Relaxed structures from a DFT study of interstitial H near the interface of pseudomorphic Al0.25Ga0.75As on GaAs(001)

They can include metastable forms and reference structures, such as a clean host or a free molecule. Learned potentials proposed many of the starting structures, and made any amorphous part.

A periodic cell (Al12As96Ga84H, charge +1), relaxed in r2SCAN:
193
Lattice="11.3359 0 0 0 11.3359 0 0 0 34.0223" pbc="T T T"
As 1.412 1.416 0.702
As 7.08 1.416 0.702
As 4.251 4.255 0.702
As 9.919 4.255 0.702
As 1.412 7.084 0.702
As 7.08 7.084 0.702
As 4.251 9.923 0.702
As 9.919 9.923 0.702
Ga 2.832 0.001 2.119
Ga 8.5 0.001 2.119
Ga 5.666 2.835 2.119
Ga 11.334 2.835 2.119
Ga 2.832 5.669 2.119
Ga 8.5 5.669 2.119
Ga 5.666 8.503 2.119
Ga 11.334 8.503 2.119
As 4.251 1.416 3.534
As 9.919 1.416 3.533
As 1.416 4.251 3.533
As 7.084 4.251 3.533
As 4.252 7.084 3.533
As 9.919 7.084 3.534
As 1.416 9.919 3.534
As 7.084 9.919 3.533
Ga 0 -0.001 4.946
Ga 5.668 -0.001 4.945
Ga 2.834 2.833 4.945
Ga 8.502 2.833 4.944
Ga 0 5.666 4.944
Ga 5.668 5.667 4.946
Ga 2.835 8.501 4.944
Ga 8.502 8.501 4.945
As 1.419 1.415 6.362
As 7.087 1.415 6.36
As 4.253 4.249 6.362
As 9.921 4.248 6.362
As 1.42 7.081 6.359
As 7.087 7.083 6.362
As 4.253 9.916 6.362
As 9.921 9.916 6.362
Ga 0.002 2.831 7.773
Ga 5.671 2.831 7.77
Ga 2.836 5.665 7.771
Ga 8.504 5.665 7.771
Ga 0.004 8.497 7.767
Ga 5.67 8.5 7.773
Ga 2.837 11.333 7.772
Ga 8.504 11.334 7.771
As 4.256 1.413 9.19
As 9.921 1.412 9.191
As 1.421 4.247 9.191
As 7.089 4.245 9.19
As 4.254 7.081 9.191
As 9.926 7.08 9.187
As 1.421 9.911 9.187
As 7.089 9.916 9.191
Ga 2.839 2.829 10.597
Ga 8.504 2.829 10.601
Ga 0.003 5.662 10.599
Ga 5.672 5.662 10.596
Ga 2.839 8.499 10.599
Ga 8.512 8.499 10.594
Ga 0.002 11.325 10.593
Ga 5.673 11.333 10.601
As 1.424 1.402 12.008
As 7.09 1.411 12.025
As 4.258 4.243 12.018
As 9.924 4.244 12.021
As 1.42 7.081 12.019
As 7.099 7.077 12.009
As 4.257 9.914 12.021
As 9.923 9.915 12.023
Ga 2.841 -0.001 13.427
Ga 0 2.805 13.412
Ga 5.673 2.828 13.433
Ga 2.839 5.662 13.418
Ga 8.502 5.66 13.428
Ga 0.004 8.497 13.428
Ga 5.695 8.501 13.412
Ga 8.507 11.33 13.436
As 1.43 4.214 14.822
As 4.285 7.073 14.823
As 4.256 1.41 14.855
As 9.922 1.411 14.86
As 7.093 4.244 14.855
As 9.915 7.087 14.852
As 1.415 9.921 14.852
As 7.091 9.913 14.86
Ga 11.29 5.585 16.195
Ga 2.916 8.548 16.199
Ga 0.022 0.017 16.275
Ga 2.843 2.823 16.269
Ga 8.503 2.829 16.274
Ga 5.678 5.658 16.265
Ga 8.483 8.479 16.278
Ga 5.672 11.334 16.27
As 1.634 6.865 17.471
As 1.413 1.433 17.701
As 7.076 1.422 17.692
As 4.284 4.221 17.689
As 9.913 4.248 17.706
As 7.064 7.085 17.701
As 4.257 9.929 17.706
As 9.871 9.968 17.678
H 0.748 7.737 18.369
Ga 2.836 0.029 19.102
Ga 8.464 0.037 19.136
Ga 5.679 2.822 19.128
Ga 11.329 2.837 19.128
Ga 8.473 5.666 19.103
Ga 5.664 8.508 19.128
Ga 2.908 5.592 19.16
Ga 11.023 8.815 19.445
As 4.241 1.426 20.549
As 1.407 4.253 20.549
As 7.08 4.255 20.549
As 4.243 7.099 20.55
As 9.907 1.432 20.552
As 9.851 7.063 20.6
As 7.072 9.926 20.551
As 1.446 9.978 20.6
Al 5.655 0.009 21.968
Al 11.321 0.048 22.006
Ga 2.828 2.843 21.984
Ga 8.492 2.846 21.984
Al 0.009 5.674 21.985
Al 5.66 5.674 21.967
Ga 2.83 8.489 22.008
Ga 8.45 8.522 22.026
As 1.412 1.44 23.409
As 7.071 1.421 23.385
As 4.249 4.263 23.387
As 9.915 4.266 23.388
As 1.402 7.088 23.405
As 7.052 7.08 23.41
As 4.246 9.932 23.39
As 9.913 9.936 23.394
Ga 2.827 0.007 24.821
Ga 8.489 0.014 24.819
Ga 5.661 2.841 24.813
Ga 11.325 2.853 24.827
Ga 2.831 5.67 24.821
Ga 8.496 5.674 24.82
Ga 5.649 8.513 24.829
Ga 11.323 8.515 24.825
As 4.244 1.427 26.228
As 9.908 1.429 26.229
As 1.413 4.261 26.235
As 7.079 4.255 26.227
As 4.237 7.093 26.235
As 9.908 7.095 26.231
As 1.411 9.926 26.231
As 7.078 9.926 26.23
Al 5.661 0.008 27.644
Al 11.327 0.009 27.643
Al 5.662 5.674 27.643
Al 11.329 5.678 27.646
Ga 2.828 2.84 27.658
Ga 8.493 2.841 27.658
Ga 2.823 8.509 27.661
Ga 8.493 8.51 27.658
As 1.407 1.418 29.06
As 7.074 1.419 29.061
As 4.25 4.261 29.06
As 9.917 4.262 29.06
As 1.405 7.088 29.064
As 7.074 7.086 29.06
As 4.249 9.929 29.06
As 9.917 9.93 29.059
Ga 2.828 0.005 30.481
Ga 8.496 0.005 30.482
Ga 5.662 2.839 30.482
Ga 11.33 2.84 30.481
Ga 2.829 5.673 30.482
Ga 8.496 5.673 30.481
Ga 5.662 8.507 30.481
Ga 11.329 8.509 30.483
As 4.246 1.422 31.895
As 9.914 1.422 31.895
As 1.414 4.254 31.895
As 7.082 4.254 31.895
As 4.246 7.09 31.895
As 9.913 7.09 31.895
As 1.414 9.922 31.895
As 7.082 9.922 31.895
Al 5.664 0.003 33.307
Al 11.332 0.004 33.307
Ga 2.83 2.837 33.315
Ga 8.498 2.837 33.315
Al 5.664 5.671 33.307
Al 11.332 5.672 33.307
Ga 2.83 8.505 33.315
Ga 8.498 8.505 33.316

A periodic cell (Al12As96Ga84H, charge -1), relaxed in r2SCAN:
193
Lattice="11.3359 0 0 0 11.3359 0 0 0 34.0223" pbc="T T T"
As 1.412 1.415 0.698
As 7.08 1.416 0.698
As 4.251 4.254 0.698
As 9.919 4.255 0.698
As 1.412 7.083 0.698
As 7.079 7.083 0.698
As 4.251 9.923 0.698
As 9.918 9.923 0.698
Ga 2.83 0.001 2.118
Ga 8.499 0.001 2.119
Ga 5.665 2.835 2.119
Ga 11.333 2.834 2.118
Ga 2.831 5.668 2.118
Ga 8.498 5.669 2.118
Ga 5.665 8.502 2.118
Ga 11.332 8.503 2.118
As 4.248 1.417 3.531
As 9.917 1.417 3.532
As 1.413 4.25 3.531
As 7.081 4.253 3.532
As 4.249 7.085 3.531
As 9.914 7.085 3.531
As 1.413 9.921 3.531
As 7.081 9.92 3.531
Ga 5.664 0 4.95
Ga 8.499 2.835 4.95
Ga 11.331 5.667 4.947
Ga 2.829 8.501 4.948
Ga 11.332 0 4.953
Ga 2.83 2.833 4.952
Ga 5.664 5.668 4.953
Ga 8.497 8.502 4.952
As 1.414 1.417 6.365
As 7.082 1.418 6.36
As 4.247 4.251 6.364
As 9.916 4.252 6.362
As 1.411 7.083 6.356
As 7.08 7.086 6.365
As 4.246 9.918 6.36
As 9.915 9.919 6.364
Ga 8.498 0.003 7.783
Ga 5.667 2.834 7.783
Ga 11.332 2.836 7.785
Ga 2.825 5.668 7.78
Ga 8.5 5.668 7.785
Ga 5.66 8.503 7.785
Ga 11.332 8.497 7.78
Ga 2.831 11.332 7.785
As 4.25 1.415 9.192
As 9.914 1.419 9.195
As 1.412 4.253 9.196
As 7.083 4.25 9.195
As 4.239 7.085 9.19
As 9.916 7.084 9.196
As 1.413 9.911 9.191
As 7.079 9.922 9.192
Ga 5.665 0.001 10.62
Ga 2.833 2.831 10.612
Ga 8.504 2.84 10.623
Ga 5.66 5.672 10.607
Ga 11.33 5.666 10.625
Ga 2.821 8.493 10.621
Ga 8.495 8.505 10.612
Ga 0 11.332 10.607
As 1.413 1.413 12.013
As 7.084 1.42 12.031
As 4.251 4.25 12.019
As 9.916 4.252 12.04
As 1.408 7.08 12.039
As 7.077 7.085 12.013
As 4.244 9.916 12.023
As 9.914 9.923 12.018
Ga 2.826 0.003 13.437
Ga 5.667 8.498 13.437
Ga 8.508 0.005 13.451
Ga 0.018 2.84 13.456
Ga 5.669 2.844 13.451
Ga 2.816 5.633 13.453
Ga 8.504 5.69 13.456
Ga 11.297 8.488 13.452
As 4.249 7.072 14.837
As 1.4 9.921 14.837
As 4.251 1.417 14.851
As 9.921 1.427 14.866
As 1.39 4.262 14.882
As 7.091 4.257 14.866
As 9.927 7.062 14.882
As 7.081 9.922 14.851
Ga 2.89 8.562 16.225
Ga 5.692 0.028 16.274
Ga 2.815 2.829 16.252
Ga 8.531 2.866 16.305
Ga 5.662 5.669 16.284
Ga 8.494 8.487 16.252
Ga 11.333 11.333 16.284
Ga 0.186 5.857 16.422
As 1.41 1.418 17.698
As 7.1 1.435 17.701
As 4.253 4.22 17.686
As 9.962 4.298 17.669
As 7.083 7.082 17.698
As 9.885 9.925 17.686
As 4.294 9.965 17.68
As 1.712 7.383 18.003
H 2.635 8.306 18.98
Ga 2.834 -0.001 19.109
Ga 8.489 0.005 19.114
Ga 5.67 2.825 19.114
Ga 11.306 2.842 19.097
Ga 8.507 5.642 19.097
Ga 5.664 8.505 19.11
Ga 2.896 5.604 19.177
Ga 11.268 8.567 19.176
As 4.245 1.42 20.544
As 9.913 1.418 20.541
As 1.408 4.222 20.55
As 7.083 4.249 20.541
As 9.887 7.08 20.55
As 7.085 9.916 20.544
As 4.291 7.081 20.575
As 1.41 9.962 20.575
Al 5.666 0.001 21.95
Al 0.001 5.673 21.943
Ga 2.836 8.507 21.944
Al -0.001 0.032 21.974
Ga 2.832 2.828 21.973
Ga 8.501 2.836 21.952
Al 5.696 5.671 21.974
Ga 8.493 8.503 21.973
As 1.414 1.427 23.407
As 7.081 1.416 23.377
As 4.258 4.257 23.381
As 9.924 4.259 23.375
As 1.415 7.086 23.371
As 7.092 7.085 23.407
As 4.253 9.925 23.38
As 9.922 9.929 23.381
Ga 2.836 -0.001 24.8
Ga 8.499 0.002 24.795
Ga 5.667 2.834 24.794
Ga 11.333 2.849 24.804
Ga 2.834 5.672 24.789
Ga 8.514 5.668 24.804
Ga 0.001 8.505 24.789
Ga 5.664 8.507 24.799
As 4.251 1.419 26.223
As 9.915 1.422 26.22
As 7.087 4.25 26.22
As 1.419 4.261 26.224
As 4.246 7.089 26.22
As 9.926 7.09 26.224
As 1.418 9.917 26.221
As 7.084 9.922 26.223
Al 5.667 0.002 27.631
Al 11.335 0.002 27.625
Ga 2.834 2.837 27.636
Ga 8.5 2.835 27.638
Al 0.003 5.674 27.634
Al 5.668 5.67 27.625
Ga 2.832 8.502 27.638
Ga 8.502 8.504 27.636
As 1.412 1.416 29.05
As 7.08 1.415 29.055
As 4.255 4.258 29.052
As 9.922 4.257 29.052
As 1.414 7.085 29.058
As 7.08 7.083 29.05
As 4.253 9.924 29.053
As 9.922 9.926 29.052
Ga 2.832 0.002 30.468
Ga 8.501 0.001 30.469
Ga 5.666 2.836 30.469
Ga 11.334 2.835 30.468
Ga 2.834 5.669 30.47
Ga 8.5 5.67 30.468
Ga 5.667 8.503 30.468
Ga 11.334 8.505 30.47
As 4.248 1.419 31.889
As 9.916 1.419 31.889
As 1.416 4.251 31.889
As 7.084 4.252 31.889
As 4.249 7.087 31.89
As 9.916 7.088 31.889
As 1.416 9.921 31.89
As 7.084 9.919 31.889
Al 5.666 0.001 33.3
Al 11.333 0.002 33.301
Ga 2.831 2.835 33.308
Ga 8.5 2.835 33.308
Al 5.666 5.669 33.301
Al 11.333 5.669 33.3
Ga 2.832 8.503 33.309
Ga 8.499 8.503 33.308

A periodic cell (Al12As96Ga84H, charge +1), relaxed in HSE06:
193
Lattice="11.3359 0 0 0 11.3359 0 0 0 34.0223" pbc="T T T"
As 1.413 1.415 0.698
As 7.081 1.415 0.698
As 4.254 4.256 0.697
As 9.922 4.257 0.698
As 1.413 7.083 0.698
As 7.08 7.083 0.698
As 4.254 9.924 0.698
As 9.922 9.925 0.698
Ga 2.834 0.001 2.114
Ga 8.502 0.001 2.114
Ga 0 2.835 2.114
Ga 5.668 2.835 2.114
Ga 2.834 5.669 2.114
Ga 8.502 5.669 2.114
Ga 0 8.503 2.114
Ga 5.668 8.503 2.114
As 4.252 1.417 3.53
As 9.921 1.417 3.529
As 1.418 4.25 3.529
As 7.086 4.251 3.53
As 4.253 7.084 3.529
As 9.92 7.084 3.53
As 1.418 9.919 3.53
As 7.086 9.919 3.529
Ga 0.002 -0.001 4.942
Ga 5.67 -0.001 4.941
Ga 2.836 2.833 4.942
Ga 8.504 2.833 4.941
Ga 0.002 5.666 4.94
Ga 5.67 5.667 4.942
Ga 2.837 8.501 4.94
Ga 8.504 8.501 4.942
As 1.42 1.415 6.36
As 7.089 1.414 6.358
As 4.255 4.249 6.359
As 9.923 4.248 6.359
As 1.422 7.081 6.356
As 7.088 7.083 6.36
As 4.255 9.916 6.359
As 9.923 9.916 6.359
Ga 0.003 2.831 7.771
Ga 5.672 2.831 7.768
Ga 2.838 5.665 7.769
Ga 8.506 5.665 7.769
Ga 0.006 8.497 7.765
Ga 5.672 8.5 7.771
Ga 2.839 11.333 7.769
Ga 8.505 11.334 7.769
As 4.258 1.412 9.188
As 9.923 1.412 9.19
As 1.423 4.247 9.19
As 7.091 4.245 9.188
As 4.256 7.08 9.19
As 9.928 7.08 9.186
As 1.423 9.911 9.186
As 7.091 9.916 9.19
Ga 2.841 2.829 10.595
Ga 8.506 2.828 10.6
Ga 0.005 5.662 10.598
Ga 5.674 5.662 10.595
Ga 2.841 8.498 10.598
Ga 8.515 8.499 10.592
Ga 0.004 11.324 10.592
Ga 5.675 11.333 10.6
As 1.426 1.401 12.008
As 7.092 1.411 12.026
As 4.261 4.243 12.018
As 9.926 4.244 12.022
As 1.422 7.081 12.019
As 7.102 7.077 12.008
As 4.26 9.913 12.022
As 9.925 9.915 12.023
Ga 0.003 2.805 13.412
Ga 5.675 2.828 13.434
Ga 2.841 5.662 13.418
Ga 8.505 5.66 13.428
Ga 0.007 8.496 13.428
Ga 5.698 8.5 13.412
Ga 2.843 11.335 13.428
Ga 8.509 11.33 13.437
As 1.432 4.213 14.823
As 4.289 7.072 14.824
As 4.258 1.409 14.856
As 9.925 1.41 14.862
As 7.095 4.244 14.857
As 9.918 7.086 14.854
As 1.417 9.921 14.854
As 7.093 9.913 14.862
Ga 11.292 5.583 16.195
Ga 2.919 8.547 16.198
Ga 0.025 0.017 16.277
Ga 2.845 2.823 16.27
Ga 8.505 2.829 16.275
Ga 5.679 5.658 16.268
Ga 8.485 8.477 16.279
Ga 5.674 11.334 16.272
As 1.634 6.867 17.474
As 1.414 1.434 17.704
As 7.076 1.425 17.695
As 4.283 4.222 17.692
As 9.914 4.248 17.709
As 7.066 7.085 17.704
As 4.258 9.928 17.709
As 9.87 9.97 17.68
H 0.746 7.746 18.353
Ga 2.838 0.029 19.105
Ga 8.464 0.039 19.138
Ga 5.679 2.824 19.132
Ga 11.33 2.837 19.132
Ga 8.475 5.666 19.105
Ga 5.665 8.508 19.131
Ga 2.908 5.594 19.165
Ga 11.012 8.828 19.462
As 4.243 1.425 20.553
As 9.91 1.43 20.555
As 1.407 4.254 20.554
As 7.081 4.257 20.552
As 4.246 7.098 20.554
As 9.852 7.06 20.607
As 7.073 9.928 20.555
As 1.449 9.983 20.608
Al 5.657 0.009 21.971
Al 11.323 0.05 22.011
Ga 2.829 2.843 21.985
Ga 8.494 2.845 21.985
Al 0.011 5.674 21.99
Al 5.661 5.674 21.97
Ga 2.832 8.488 22.01
Ga 8.449 8.52 22.029
As 1.413 1.441 23.412
As 7.072 1.421 23.386
As 4.251 4.264 23.387
As 9.916 4.266 23.389
As 1.403 7.088 23.407
As 7.051 7.08 23.412
As 4.248 9.933 23.391
As 9.914 9.936 23.395
Ga 2.828 0.008 24.822
Ga 8.49 0.014 24.819
Ga 5.662 2.841 24.814
Ga 11.326 2.854 24.829
Ga 2.833 5.67 24.822
Ga 8.496 5.675 24.822
Ga 5.649 8.514 24.831
Ga 11.323 8.516 24.826
As 4.246 1.426 26.229
As 9.91 1.428 26.231
As 1.413 4.263 26.237
As 7.079 4.256 26.229
As 4.239 7.092 26.237
As 9.91 7.094 26.232
As 1.411 9.928 26.232
As 7.078 9.928 26.231
Al 5.662 0.009 27.644
Al 11.328 0.01 27.643
Al 5.663 5.674 27.643
Al 11.33 5.679 27.647
Ga 2.829 2.84 27.657
Ga 8.494 2.841 27.658
Ga 2.824 8.509 27.661
Ga 8.494 8.511 27.657
As 1.407 1.418 29.058
As 7.075 1.418 29.06
As 4.252 4.261 29.058
As 9.919 4.262 29.058
As 1.405 7.088 29.063
As 7.075 7.086 29.058
As 4.251 9.93 29.058
As 9.918 9.931 29.058
Ga 2.829 0.005 30.479
Ga 8.497 0.006 30.48
Ga 5.663 2.84 30.48
Ga 11.331 2.84 30.479
Ga 2.83 5.673 30.48
Ga 8.498 5.674 30.479
Ga 5.663 8.508 30.479
Ga 11.33 8.509 30.482
As 4.248 1.421 31.893
As 9.916 1.422 31.893
As 1.414 4.255 31.893
As 7.082 4.255 31.893
As 4.248 7.089 31.893
As 9.915 7.089 31.894
As 1.414 9.924 31.894
As 7.082 9.923 31.893
Al 5.665 0.004 33.303
Al 11.333 0.004 33.304
Ga 2.831 2.838 33.312
Ga 8.5 2.838 33.312
Al 5.666 5.672 33.303
Al 11.333 5.672 33.303
Ga 2.831 8.506 33.312
Ga 8.499 8.506 33.313

A periodic cell (Al12As96Ga84H, net moment 1 μB), relaxed in HSE06:
193
Lattice="11.3359 0 0 0 11.3359 0 0 0 34.0223" pbc="T T T"
As 1.417 1.411 0.697
As 7.084 1.41 0.697
As 4.257 4.251 0.697
As 9.926 4.251 0.697
As 1.417 7.077 0.698
As 7.085 7.079 0.697
As 4.259 9.919 0.698
As 9.925 9.919 0.697
Ga 0.002 2.832 2.114
Ga 5.67 2.832 2.114
Ga 2.836 5.665 2.115
Ga 8.504 5.666 2.114
Ga 0.002 8.499 2.114
Ga 5.671 8.499 2.115
Ga 2.836 11.333 2.114
Ga 8.504 11.333 2.114
As 4.25 1.417 3.529
As 9.918 1.418 3.529
As 1.416 4.252 3.529
As 7.084 4.252 3.529
As 4.25 7.085 3.53
As 9.918 7.085 3.529
As 1.416 9.92 3.529
As 7.084 9.92 3.53
Ga 5.666 0.002 4.944
Ga 11.334 0.002 4.944
Ga 2.832 2.836 4.943
Ga 8.5 2.836 4.945
Ga 5.666 5.67 4.944
Ga 11.334 5.67 4.944
Ga 2.832 8.504 4.945
Ga 8.5 8.504 4.943
As 1.411 1.423 6.358
As 7.08 1.421 6.36
As 4.245 4.256 6.359
As 9.914 4.256 6.36
As 1.411 7.09 6.36
As 7.08 7.09 6.359
As 4.246 9.924 6.36
As 9.912 9.924 6.358
Ga 2.828 0.009 7.772
Ga 8.496 0.005 7.775
Ga 5.661 2.84 7.773
Ga 11.331 2.84 7.775
Ga 2.828 5.673 7.774
Ga 8.496 5.675 7.773
Ga 5.662 8.508 7.774
Ga 11.327 8.508 7.772
As 4.241 1.427 9.19
As 9.91 1.425 9.189
As 1.409 4.26 9.191
As 7.075 4.261 9.187
As 4.242 7.094 9.189
As 9.909 7.095 9.19
As 1.403 9.933 9.183
As 7.076 9.927 9.191
Ga 5.657 0.01 10.604
Ga 11.325 0.011 10.607
Ga 2.825 2.844 10.608
Ga 8.491 2.845 10.6
Ga 5.659 5.676 10.604
Ga 11.326 5.679 10.604
Ga 2.819 8.517 10.593
Ga 8.492 8.511 10.608
As 1.404 1.429 12.024
As 7.072 1.432 12.016
As 4.241 4.264 12.023
As 9.904 4.263 12.016
As 1.404 7.107 12.012
As 7.072 7.095 12.023
As 4.229 9.932 12.012
As 9.906 9.932 12.024
Ga 2.821 0.013 13.438
Ga 8.485 0.016 13.433
Ga 5.659 2.846 13.438
Ga 11.319 2.85 13.433
Ga 2.823 5.697 13.424
Ga 8.49 5.677 13.438
Ga 5.639 8.512 13.424
Ga 11.323 8.515 13.438
As 1.397 4.293 14.829
As 7.043 9.939 14.829
As 4.236 1.434 14.852
As 9.901 1.435 14.85
As 7.072 4.263 14.86
As 4.238 7.098 14.859
As 9.902 7.099 14.852
As 1.405 9.931 14.858
Ga 2.82 2.888 16.23
Ga 8.448 8.516 16.23
Ga 5.648 0.012 16.273
Ga 11.319 0.017 16.263
Ga 8.488 2.847 16.279
Ga 5.656 5.68 16.279
Ga 11.323 5.688 16.273
Ga 2.821 8.515 16.278
As 1.401 1.485 17.63
As 9.851 9.935 17.63
As 7.065 1.427 17.692
As 4.237 4.262 17.691
As 9.909 4.27 17.692
As 1.411 7.094 17.702
As 7.074 7.098 17.691
As 4.242 9.925 17.702
Ga 2.836 0.099 19.024
Ga 11.237 8.5 19.025
Ga 8.486 0.011 19.106
Ga 5.654 2.842 19.116
Ga 11.325 2.849 19.106
Ga 2.826 5.666 19.127
Ga 8.494 5.682 19.116
Ga 5.669 8.51 19.127
As 1.095 10.24 20.221
As 4.247 1.412 20.542
As 9.873 1.463 20.524
As 1.417 4.243 20.542
As 7.085 4.251 20.532
As 4.318 7.018 20.536
As 9.924 7.089 20.542
As 7.093 9.919 20.542
H 2.102 9.235 21.167
Al 11.254 0.081 21.962
Ga 2.838 2.83 21.967
Ga 8.482 2.854 21.958
Al 5.7 5.636 21.968
Al 0.012 5.662 21.956
Ga 8.506 8.498 21.967
Al 5.674 11.324 21.956
Ga 3.048 8.288 22.165
As 1.425 1.397 23.377
As 7.088 1.403 23.376
As 4.266 4.237 23.387
As 9.933 4.247 23.376
As 1.425 7.006 23.444
As 7.099 7.069 23.387
As 4.33 9.911 23.445
As 9.939 9.91 23.377
Ga 0.013 2.822 24.799
Ga 5.679 2.814 24.804
Ga 2.849 5.611 24.849
Ga 8.522 5.657 24.804
Ga 0.023 8.491 24.807
Ga 5.725 8.486 24.85
Ga 2.845 11.313 24.807
Ga 8.513 11.323 24.799
As 4.261 1.399 26.225
As 9.929 1.406 26.218
As 7.097 4.239 26.219
As 4.269 7.067 26.231
As 9.936 7.075 26.225
As 1.43 9.905 26.23
As 1.425 4.208 26.254
As 7.128 9.911 26.254
Ga 8.512 2.823 27.64
Al 0.013 5.654 27.637
Al 5.684 5.652 27.639
Ga 2.85 8.485 27.648
Al 0.009 11.327 27.634
Al 5.682 11.323 27.637
Ga 2.849 2.802 27.663
Ga 8.534 8.487 27.663
As 1.421 1.391 29.066
As 7.091 1.405 29.054
As 4.268 4.241 29.057
As 9.931 4.245 29.054
As 1.424 7.069 29.056
As 7.095 7.068 29.057
As 4.267 9.912 29.056
As 9.945 9.915 29.066
Ga 0.008 2.824 30.474
Ga 5.68 2.824 30.476
Ga 2.845 5.656 30.473
Ga 8.512 5.656 30.476
Ga 0.017 8.491 30.48
Ga 5.68 8.49 30.473
Ga 2.844 11.319 30.48
Ga 8.512 11.328 30.474
As 4.259 1.409 31.892
As 9.925 1.41 31.893
As 1.424 4.244 31.891
As 7.093 4.243 31.895
As 4.259 7.077 31.891
As 9.927 7.077 31.892
As 1.428 9.908 31.901
As 7.092 9.912 31.891
Ga 2.84 2.827 33.308
Ga 8.508 2.827 33.311
Al 0.007 5.661 33.301
Al 5.674 5.661 33.302
Ga 2.844 8.492 33.313
Ga 8.509 8.496 33.308
Al 0.006 11.33 33.302
Al 5.675 11.329 33.301

A periodic cell (Al12As96Ga84H, net moment 1 μB), relaxed in HSE06:
193
Lattice="11.3359 0 0 0 11.3359 0 0 0 34.0223" pbc="T T T"
As 1.41 1.412 0.698
As 7.078 1.412 0.698
As 4.251 4.253 0.698
As 9.919 4.253 0.698
As 1.41 7.08 0.698
As 7.078 7.08 0.698
As 4.251 9.921 0.698
As 9.919 9.921 0.698
Ga 2.831 -0.001 2.116
Ga 8.499 -0.001 2.116
Ga 5.665 2.833 2.116
Ga 11.333 2.833 2.116
Ga 2.831 5.667 2.116
Ga 8.499 5.667 2.116
Ga 5.665 8.501 2.116
Ga 11.333 8.501 2.116
As 4.248 1.416 3.533
As 9.916 1.416 3.532
As 1.414 4.25 3.533
As 7.082 4.25 3.532
As 4.249 7.084 3.532
As 9.916 7.084 3.533
As 1.414 9.918 3.532
As 7.082 9.918 3.533
Ga 5.666 0 4.948
Ga 11.334 0 4.948
Ga 2.832 2.834 4.949
Ga 8.5 2.834 4.948
Ga 5.666 5.668 4.948
Ga 11.334 5.668 4.947
Ga 2.832 8.502 4.947
Ga 8.5 8.502 4.949
As 1.415 1.417 6.365
As 7.083 1.417 6.364
As 4.25 4.251 6.365
As 9.917 4.251 6.364
As 1.415 7.085 6.363
As 7.083 7.085 6.365
As 4.249 9.919 6.364
As 9.917 9.919 6.365
Ga 2.833 0 7.78
Ga 8.501 0.002 7.781
Ga 5.668 2.835 7.781
Ga 11.334 2.835 7.781
Ga 2.832 5.669 7.779
Ga 8.501 5.668 7.781
Ga -0.001 8.502 7.779
Ga 5.666 8.503 7.78
As 4.251 1.417 9.196
As 9.917 1.419 9.198
As 1.416 4.253 9.196
As 7.085 4.251 9.198
As 4.249 7.085 9.197
As 9.919 7.085 9.196
As 1.416 9.919 9.197
As 7.083 9.921 9.196
Ga 0.001 0.002 10.612
Ga 5.669 0.002 10.614
Ga 2.835 2.836 10.609
Ga 8.503 2.837 10.618
Ga 5.668 5.67 10.612
Ga 11.334 5.668 10.614
Ga 2.832 8.502 10.613
Ga 8.502 8.505 10.609
As 1.417 1.424 12.025
As 7.085 1.419 12.034
As 4.254 4.25 12.026
As 9.92 4.254 12.037
As 1.415 7.085 12.031
As 7.09 7.086 12.025
As 4.25 9.92 12.027
As 9.916 9.924 12.026
Ga 2.836 0.01 13.436
Ga 2.832 5.66 13.44
Ga 5.676 8.505 13.436
Ga 11.326 8.502 13.44
Ga 8.504 0.004 13.45
Ga 0.003 2.838 13.453
Ga 5.67 2.838 13.45
Ga 8.504 5.673 13.453
As 4.263 7.074 14.842
As 1.405 9.933 14.842
As 4.254 1.417 14.863
As 9.92 1.422 14.871
As 1.424 4.254 14.874
As 7.088 4.254 14.871
As 9.92 7.094 14.874
As 7.083 9.924 14.863
Ga 2.877 8.546 16.211
Ga 5.682 0.016 16.286
Ga 11.332 0 16.288
Ga 2.829 2.82 16.28
Ga 8.512 2.846 16.293
Ga 0.022 5.692 16.302
Ga 5.666 5.666 16.288
Ga 8.486 8.499 16.28
As 1.411 1.412 17.707
As 7.093 1.427 17.709
As 4.261 4.223 17.696
As 9.929 4.263 17.716
As 7.078 7.081 17.707
As 4.267 9.937 17.688
As 9.889 9.931 17.696
As 1.584 7.254 17.875
H 2.505 8.176 18.836
Ga 8.485 0.002 19.131
Ga 5.668 2.819 19.131
Ga 11.323 2.821 19.127
Ga 8.487 5.657 19.127
Ga 5.653 8.494 19.121
Ga 2.824 11.323 19.121
Ga 2.876 5.586 19.173
Ga 11.252 8.546 19.173
As 4.241 1.407 20.547
As 7.072 9.911 20.547
As 9.909 1.411 20.554
As 1.402 4.221 20.565
As 7.077 4.243 20.554
As 4.265 7.065 20.566
As 9.888 7.072 20.566
As 1.395 9.935 20.566
Al 11.329 0.014 21.981
Ga 2.832 2.817 21.983
Ga 8.495 2.829 21.973
Al 5.68 5.663 21.981
Al 11.33 5.664 21.965
Ga 2.823 8.493 21.96
Ga 8.484 8.501 21.983
Al 5.659 11.329 21.961
As 1.408 1.413 23.403
As 7.073 1.407 23.382
As 4.253 4.249 23.386
As 9.917 4.251 23.385
As 1.407 7.076 23.382
As 7.079 7.077 23.403
As 4.245 9.915 23.379
As 9.915 9.922 23.386
Ga 5.663 2.827 24.805
Ga 11.329 2.837 24.812
Ga 2.829 5.663 24.802
Ga 8.503 5.663 24.812
Ga 5.656 8.5 24.807
Ga 11.329 8.499 24.802
Ga 2.83 11.326 24.807
Ga 8.493 11.333 24.805
As 4.246 1.411 26.225
As 9.911 1.414 26.225
As 7.08 4.245 26.225
As 1.413 4.251 26.228
As 4.242 7.081 26.225
As 9.918 7.083 26.228
As 1.411 9.912 26.225
As 7.077 9.916 26.225
Ga 2.829 2.83 27.643
Ga 8.496 2.83 27.646
Al 5.663 5.664 27.632
Al 11.333 5.667 27.638
Ga 2.827 8.497 27.646
Ga 8.496 8.499 27.643
Al 5.663 11.333 27.636
Al 11.33 11.333 27.632
As 1.407 1.409 29.053
As 7.075 1.409 29.056
As 4.251 4.252 29.053
As 9.919 4.253 29.054
As 1.408 7.078 29.058
As 7.075 7.077 29.053
As 4.25 9.92 29.054
As 9.918 9.921 29.053
Ga 5.663 2.832 30.473
Ga 11.332 2.831 30.472
Ga 2.831 5.665 30.474
Ga 8.497 5.666 30.472
Ga 5.663 8.499 30.472
Ga 11.331 8.501 30.474
Ga 2.829 11.333 30.472
Ga 8.498 11.333 30.473
As 4.246 1.414 31.891
As 9.915 1.415 31.892
As 1.413 4.248 31.892
As 7.081 4.249 31.892
As 4.247 7.082 31.892
As 9.914 7.083 31.892
As 1.412 9.917 31.892
As 7.08 9.916 31.891
Ga 2.83 2.832 33.31
Ga 8.498 2.832 33.309
Al 5.665 5.666 33.302
Al 11.332 5.666 33.301
Ga 2.83 8.5 33.309
Ga 8.498 8.5 33.31
Al 5.664 11.334 33.301
Al 11.332 11.335 33.302
